First-principles data

FeMn₂Ni₃Pd₂ (P2/m); r2SCAN+rVV10 (remark: not the ground state); average volume per atom 13 Å^3/atom
MoWSi6C8 (Amm2); GAM (remark: doubtful: the cells may be in different spin or electronic states, so their differences needn't come from the stated change); average volume per atom 11 Å^3/atom